DFT results

Q: What does HISS give for the (110) surface of Ta3Nb4Rh (P4/mmm) (4.6 Å film)?
A: The theoretical band-gap energy is 0.00 eV.

Task: estimate the PBEsol+DMFT result for Sr2Ni2Sb2N (P-1).
Answer: theoretical band-gap energy 0.00 eV

Q: What does HSE06 give for the (110) surface of Zr3TiRh4 (P4/mmm) (4.4 Å film)?
A: The theoretical band-gap energy is 0.00 eV.

Task: estimate the HSE06 result for lutetium tungstate (C2/c).
Answer: theoretical band-gap energy 5.12 eV

Task: estimate the r²SCAN result for Np2Pt2In (P4/mbm).
Answer: theoretical band-gap energy 0.00 eV

Q: What does PBEsol give for InAl2P2Sb (I-4m2)?
A: The theoretical band-gap energy is 0.87 eV.

Q: What does OFR2 give for AuCNS (C2/c)?
A: The theoretical band-gap energy is 2.48 eV.

Task: estimate the SCAN+rVV10 result for the (110) surface of inverse Heusler Mn2CoSb (8.3 Å film).
Answer: theoretical band-gap energy 0.00 eV

Q: What does HSE06 give for RuPt (R-3m)?
A: The theoretical band-gap energy is 0.00 eV.

Task: estimate the r²SCAN result for FeCo5 (P-62m).
Answer: theoretical band-gap energy 0.00 eV

Q: What does HISS give for FeGeOS (P2_12_12_1)?
A: The theoretical band-gap energy is 0.00 eV.

Q: What does HSE06 give for Ba8ZnHg3As2P6 (P1)?
A: The theoretical band-gap energy is 0.98 eV.

Q: What does HSE06 give for the (10-10) surface of La2PdAl6 (P-3m1) (10.5 Å film)?
A: The theoretical band-gap energy is 0.00 eV.

Q: What does GW (G₀W₀@r²SCAN) give for the (100) surface of Rb2TiCl4Br2 (I4/mmm) (3.6 Å film)?
A: The theoretical band-gap energy is 6.03 eV.

Q: What does r²SCAN give for the (10-11) surface of AgSnBi (R-3m) (11.5 Å film)?
A: The theoretical band-gap energy is 0.00 eV.

Q: What does AM05 give for the (100) surface of CaAu2GaAl (I-4m2) (8.3 Å film)?
A: The theoretical band-gap energy is 0.00 eV.

Task: estimate the HSE06 result for a (100) film of YMnSiN (about 7 Å thick (on the ordered crystal's own axes), with Co for the outermost Mn).
Answer: theoretical band-gap energy 0.00 eV

Task: estimate the HSE06 result for Ag2HgGeO2Te2 (C2).
Answer: theoretical band-gap energy 0.60 eV

Q: What does mBEEF give for the (100) surface of SrScHfPt2 (I-4m2) (4.5 Å film)?
A: The theoretical band-gap energy is 0.00 eV.

Q: What does SG4 give for the (11-20) surface of Cd2HgZn2Se5 (R3m) (6.3 Å film)?
A: The theoretical band-gap energy is 1.42 eV.

Q: What does HSE06 give for Mg2Sc6N (Fm-3m)?
A: The theoretical band-gap energy is 0.00 eV.

Q: What does vdW-DF-cx give for a (010)-oriented slab of lithium metaplumbate (about 14 Å thick, with Cr for the outermost Pb)?
A: The theoretical band-gap energy is 1.26 eV.

Q: What does PBEsol give for BaTeSeS (Pmm2)?
A: The theoretical band-gap energy is 0.00 eV.

Task: estimate the HSE06 result for Ba4SrTa4O15 (P-3m1).
Answer: theoretical band-gap energy 4.55 eV

Task: estimate the HSE06 result for the (311) surface of RhIn2 (Fm-3m) (11.4 Å film).
Answer: theoretical band-gap energy 0.00 eV

Task: estimate the r²SCAN-L result for MnAl2Ge (Cmcm).
Answer: theoretical band-gap energy 0.00 eV

Task: estimate the SG4 result for the (100) surface of LaRuIrB2 (I-4m2) (7.8 Å film).
Answer: theoretical band-gap energy 0.00 eV

Task: estimate the HSE06 result for the (11-20) surface of ordered In0.75Ga0.25Te (R-3m) (6.4 Å film).
Answer: theoretical band-gap energy 0.00 eV

Q: What does LDA give for the (110) surface of TiNbO4 (I41md) (9.4 Å film)?
A: The theoretical band-gap energy is 0.18 eV.

Q: What does r²SCAN+SOC give for VGeSb (P4/nmm)?
A: The theoretical band-gap energy is 0.00 eV.

Task: estimate the HSE06 result for the (010) surface of RhSnTe (P21/c) (9.9 Å film).
Answer: theoretical band-gap energy 0.00 eV

Q: What does SCAN+rVV10 give for a nanosheet of V3CrSe8 (R-3m) (1 layer)?
A: The theoretical band-gap energy is 0.00 eV.